{"formula": "HfMoO5", "sg": "I4mm", "xc": "revPBE", "formation energy [eV per atom]": -2.36}